Crystal; Symmetry; Case; Theory; Remark; Result
Zn3S2Se; P3m1; -4.5% biaxial strain in the (0001) plane; PBE+D3(BJ); -; "E(ε) − E(0) 36.77 meV per atom; mean biaxial stress (tension positive) -6.568 GPa"
14H-SiC; -; +1.6% biaxial strain in the (0001) plane, other dimensions held; MACE-MPA-0 (machine-learned potential); -; "E(ε) − E(0) 9.702 meV per atom; mean biaxial stress (tension positive) 8.935 GPa"
Ba₂TiSnO₆; P4/mmm, #123; +2.4% biaxial strain in the (001) plane; DFT (r2SCAN); -; "E(ε) − E(0) 14.63 meV per atom; mean biaxial stress (tension positive) 7.180 GPa"
Ge₂SSe; -; 2D sheet, +2.4% biaxial strain in its plane; PET-MAD-S 1.6 (machine-learned potential); doubtful: it relaxed to a cell whose proportions differ from the given one's by over 8%; "E(ε) − E(0) 6.121 meV per atom; average in-plane stress (tensile positive) 0.901 N/m"
InGaAl₂O₆; Cm, #8; -2% uniaxial strain along [100]; DFT-PBE; -; "E(ε) − E(0) 0.811 meV per atom; σ_uniaxial (tensile > 0) -0.881 GPa"
Fe2Pt3Ni3; P4mm; +1% uniaxial strain along [001]; MACE-MPA-0 (machine-learned potential); -; "E(ε) − E(0) 0.724 meV per atom; σ_uniaxial (tensile > 0) 1.755 GPa"
marcasite-type OsP₂; -; +2% uniaxial strain along [100]; MACE-MPA-0 (machine-learned potential); -; "E(ε) − E(0) 5.273 meV per atom; σ_uniaxial (tensile > 0) 5.736 GPa"
NiSi; Pmmn, #59; +3.6% biaxial strain in the (001) plane; PET-OMAD-S (machine-learned potential); -; "E(ε) − E(0) 26.10 meV per atom; mean biaxial stress (tension positive) 9.745 GPa"
NaAg₄Br₅; C2/m, #12; +2.4% biaxial strain in the (001) plane, other dimensions held; MACE-MPA-0 (machine-learned potential); -; "E(ε) − E(0) 6.332 meV per atom; mean biaxial stress (tension positive) 1.539 GPa"
Al₈C₃Si₃; Cm, #8; +1% biaxial strain in the (001) plane; MACE-MPA-0 (machine-learned potential); -; "E(ε) − E(0) 1.172 meV per atom; mean biaxial stress (tension positive) 1.242 GPa"
cubic perovskite KMgH₃; -; -0.75% biaxial strain in the (001) plane; DFT-PBE; -; "E(ε) − E(0) 0.347 meV per atom; mean biaxial stress (tension positive) -0.572 GPa"
Li₂MgMn₃O₈; R-3m, #166; -0.8% biaxial strain in the (0001) plane; CHGNet 0.3.0 (machine-learned potential); -; "E(ε) − E(0) 0.822 meV per atom; mean biaxial stress (tension positive) -1.686 GPa"
Sn₂GeSi₇; Cm, #8; +2% biaxial strain in the (010) plane; PET-OMat-S (machine-learned potential); -; "E(ε) − E(0) 8.591 meV per atom; mean biaxial stress (tension positive) 2.902 GPa"
Mg3Zn2O5; R-3m; +3% uniaxial strain along [0001], other dimensions held; rigid-ion Morse (force field); -; "E(ε) − E(0) 8.297 meV per atom; σ_uniaxial (tensile > 0) 9.362 GPa"
BiSbTe₃; -; 2D sheet, +1.5% uniaxial strain in its plane, at right angles to a shortest lattice vector, other dimensions held; CHGNet 0.3.0 (machine-learned potential); -; "E(ε) − E(0) 0.348 meV per atom; uniaxial stress as force per unit width (positive for tension) 0.216 N/m"
Fe3Co2Mn; P4/mmm; -3% biaxial strain in the (001) plane; DFT-PBE; doubtful; E(ε) − E(0) 14.07 meV per atom